Calculated properties

Within PBE, NbRu2Mn (Fm-3m) is found to have a ρ_calc of 9.787 g/cc, an average nearest-neighbor distance of 2.682 Å, a cell parameter a of 6.193 Å and a mean Mn-site bond distance (CN = 8) of 2.682 Å. Within LDA, Mg3Cd4HgS8 (magnesium cadmium mercury sulfide) (Pm, no. 6) is found to have a ρ_calc of 4.358 g/cc, an average nearest-neighbor distance of 2.454 Å, a cell parameter a of 6.991 Å, a unit-cell edge length b of 4.060 Å, a unit-cell parameter c of 13.15 Å and a cell angle beta (conventional cell) of 90.04 °.